First-principles data

compound & case & method & remark & one-third of the trace of the ¹⁷O hyperfine tensor [MHz] & ¹⁷O HFC tensor principal value of least magnitude [MHz] & intermediate-magnitude principal value of the ¹⁷O hyperfine tensor [MHz] & largest-magnitude ¹⁷O A-tensor principal component [MHz] \\
\hline
low-density non-crystalline InGaZnO$_{4}$ (mass density 5.53 g/cm³) & O atom (neighbours Ga at 1.88 Å (which has 4 O), Zn at 2.02 Å (4 O), Zn at 2.18 Å (6 O), In at 2.23 Å (5 O); 3.04 Å from the defect) at an O vacancy (charge +1; the missing O was bonded to 2 In and 1 Ga; nearest metals In at 2.0 Å, Ga at 2.0 Å, In at 2.7 Å, Ga at 2.9 Å and Zn at 3.3 Å) & HSE06 on r2SCAN geometries & not checked against measurements; a learned potential made the glass; this form is never the stable one in HSE06 & -36.6 & -19.7 & -20.0 & -70.2 \\